Task: estimate the r²SCAN result for BaSrRu2O6 [Imm2].
Answer: mean Ba–neighbor distance (5 nearest neighbors) 2.712 Å

Q: What does HSE06 give for ordered Ba0.5Sr0.5CaZnN2 [Amm2, orthorhombic]?
A: The mean Ba–neighbor distance (5 nearest neighbors) is 2.694 Å.